Simulation summary

Formula; Case; Theory; Remark; s contribution to the local spin moment in the PAW sphere [electrons]; Spin-up minus spin-down p occupancy of the atom's PAW sphere [electrons]; d-projected spin population within the atomic PAW sphere [electrons]
InGaZnO4 quenched into the amorphous state at 270 K ps⁻¹; "In atom (neighbours O at 2.02, 2.06, 2.12 and 2.13 Å; H at 2.06 Å; nearest metal Zn at 3.27 Å; 2.06 Å from the defect) at an O vacancy holding one H (charge 0; as H on metal; the missing O was bonded to 1 In, 1 Ga and 1 Zn; nearest metals Ga at 1.3 Å, Zn at 2.2 Å, In at 2.3 Å, In at 3.1 Å and Ga at 3.5 Å)"; r²SCAN; "a learned potential made the glass; it may ionize in a larger cell; this form is never the stable one in HSE06"; 0.009; 0.011; 0.006